Calculated properties

Task: estimate the PBEsol, for the best-conducting or the mean polarisation result for CaYPd4Au2 [#139] (wavelength: 633, thickness: 10).
Answer: energy of the lowest plasmon for the best-conducting or the mean polarisation 8.52 eV

Task: estimate the r2SCAN, for the best-conducting or the mean polarisation result for ThNi2Si2 [#139] (remark: above a zero of ε1 at 1.60 eV that is too damped to count).
Answer: energy of the lowest plasmon for the best-conducting or the mean polarisation 16.43 eV

Q: What does r2SCAN+rVV10, for the best-conducting or the mean polarisation give for NaHgSn [#194]?
A: The energy of the lowest plasmon for the best-conducting or the mean polarisation is 4.65 eV.

Task: estimate the PBEsol, for the best-conducting or the mean polarisation result for LuCuSi [#194] (wavelength: 633, thickness: 10) (remark: above a zero of ε1 at 0.63 eV that is too damped to count).
Answer: energy of the lowest plasmon for the best-conducting or the mean polarisation 15.75 eV

Q: What does r2SCAN+rVV10, for the best-conducting or the mean polarisation give for CuHg2 [#123]?
A: The energy of the lowest plasmon for the best-conducting or the mean polarisation is 8.48 eV.

Task: estimate the r2SCAN+rVV10, for the best-conducting or the mean polarisation result for Li2BC [#166].
Answer: energy of the lowest plasmon for the best-conducting or the mean polarisation 2.14 eV

Task: estimate the r2SCAN, for the best-conducting or the mean polarisation result for Y2Ni2Ga7Ge [#107].
Answer: energy of the lowest plasmon for the best-conducting or the mean polarisation 14.87 eV

Task: estimate the r2SCAN, for the best-conducting or the mean polarisation result for PdAg4Cd2In2 [#69].
Answer: energy of the lowest plasmon for the best-conducting or the mean polarisation 8.45 eV

Q: What does PBEsol, for the best-conducting or the mean polarisation give for Pt3Ga2Al3Si [#44] (wavelength: 532, thickness: 10)?
A: The energy of the lowest plasmon for the best-conducting or the mean polarisation is 16.58 eV.

Q: What does r2SCAN, for the best-conducting or the mean polarisation give for CaRhIn4 [#51]?
A: The energy of the lowest plasmon for the best-conducting or the mean polarisation is 12.33 eV.

Task: estimate the r2SCAN, for the best-conducting or the mean polarisation result for Ac2BiPo [#123] (wavelength: 633, thickness: 10).
Answer: energy of the lowest plasmon for the best-conducting or the mean polarisation 1.19 eV

Task: estimate the PBEsol, for the best-conducting or the mean polarisation result for UFe2SiC [#63] (wavelength: 450, thickness: 10).
Answer: energy of the lowest plasmon for the best-conducting or the mean polarisation 17.69 eV

Q: What does r2SCAN, for the best-conducting or the mean polarisation give for CaIn6Sn2 [#69]?
A: The energy of the lowest plasmon for the best-conducting or the mean polarisation is 11.96 eV.

Q: What does r2SCAN, for the best-conducting or the mean polarisation give for MgPdSn [#186] (remark: above a zero of ε1 at 2.72 eV that is too damped to count)?
A: The energy of the lowest plasmon for the best-conducting or the mean polarisation is 13.57 eV.

Q: What does r2SCAN+rVV10, for the best-conducting or the mean polarisation give for Th2NbN3 [#71]?
A: The energy of the lowest plasmon for the best-conducting or the mean polarisation is 14.92 eV.

Q: What does r2SCAN+rVV10, for the best-conducting or the mean polarisation give for YSiCl [#164]?
A: The energy of the lowest plasmon for the best-conducting or the mean polarisation is 11.17 eV.

Q: What does r2SCAN, for the best-conducting or the mean polarisation give for Sr2AuSi3 [#69]?
A: The energy of the lowest plasmon for the best-conducting or the mean polarisation is 13.03 eV.

Q: What does r2SCAN, for the best-conducting or the mean polarisation give for Cd3Se [#123] (wavelength: 633, thickness: 10)?
A: The energy of the lowest plasmon for the best-conducting or the mean polarisation is 9.11 eV.

Q: What does r2SCAN+rVV10, for the best-conducting or the mean polarisation give for ordered Na1.5Li0.5F [#166]?
A: The energy of the lowest plasmon for the best-conducting or the mean polarisation is 4.10 eV.

Task: estimate the r2SCAN, for the best-conducting or the mean polarisation result for Y2Pt [#62] (wavelength: 633, thickness: 10).
Answer: energy of the lowest plasmon for the best-conducting or the mean polarisation 13.46 eV

Q: What does r2SCAN, for the best-conducting or the mean polarisation give for CaB5As [#99]?
A: The energy of the lowest plasmon for the best-conducting or the mean polarisation is 16.66 eV.

Task: estimate the PBEsol, for the best-conducting or the mean polarisation result for LiCaCd [#44] (wavelength: 670, thickness: 10).
Answer: energy of the lowest plasmon for the best-conducting or the mean polarisation 8.20 eV

Q: What does r2SCAN, for the best-conducting or the mean polarisation give for Lu2Pt [#62]?
A: The energy of the lowest plasmon for the best-conducting or the mean polarisation is 13.89 eV.

Task: estimate the r2SCAN+rVV10, for the best-conducting or the mean polarisation result for K2TlTe6 [#44] (remark: above a zero of ε1 at 0.91 eV that is too damped to count).
Answer: energy of the lowest plasmon for the best-conducting or the mean polarisation 12.19 eV

Q: What does r2SCAN, for the best-conducting or the mean polarisation give for NaCa2Mg5Pd2 [#127]?
A: The energy of the lowest plasmon for the best-conducting or the mean polarisation is 9.45 eV.

Task: estimate the r2SCAN, for the best-conducting or the mean polarisation result for YMg2Ni [#63].
Answer: energy of the lowest plasmon for the best-conducting or the mean polarisation 11.88 eV

Q: What does r2SCAN, for the best-conducting or the mean polarisation give for CaAu2Ge2 [#139]?
A: The energy of the lowest plasmon for the best-conducting or the mean polarisation is 13.93 eV.

Q: What does r2SCAN, for the best-conducting or the mean polarisation give for Th4SbTe3 [#229] (remark: above a zero of ε1 at 0.96 eV that is too damped to count)?
A: The energy of the lowest plasmon for the best-conducting or the mean polarisation is 15.58 eV.

Q: What does r2SCAN+rVV10, for the best-conducting or the mean polarisation give for NdRu2Ir2B4 [P-4] (wavelength: 633, thickness: 10) (remark: above a zero of ε1 at 0.62 eV that is too damped to count)?
A: The energy of the lowest plasmon for the best-conducting or the mean polarisation is 19.55 eV.

Task: estimate the r2SCAN, for the best-conducting or the mean polarisation result for CaPdCd [#189] (wavelength: 633, thickness: 10).
Answer: energy of the lowest plasmon for the best-conducting or the mean polarisation 7.24 eV

Q: What does r2SCAN+rVV10, for the best-conducting or the mean polarisation give for AcGaO [#166] (remark: above a zero of ε1 at 1.15 eV that is too damped to count)?
A: The energy of the lowest plasmon for the best-conducting or the mean polarisation is 9.62 eV.

Task: estimate the r2SCAN, for the best-conducting or the mean polarisation result for Li2BaCu2Si2 [#166] (wavelength: 633, thickness: 10).
Answer: energy of the lowest plasmon for the best-conducting or the mean polarisation 2.58 eV